Computed values

Crystal; Symmetry; Case; Method; Lowest optical phonon at the zone centre (negative if imaginary) [cm⁻¹]; Mean electronic relative permittivity; Long-wavelength refractive index (mean over directions)
Ga4SiO8; C2/m; (001) biaxial strain, ε = +4.5%; r2SCAN; -77.28; 3.600; 1.897